Computed values

When the (001) surface plane of Cr3Te4 in C2/m, #12 (thickness t = 18.4 Å) is calculated with GGA-PBE, the mean density of states in a window of roughly ±0.2 eV centred on EF is 0.415 states/eV per atom, the spin polarization near the Fermi level is 87.32 % and the maximum local spin moment is 3.372 μB.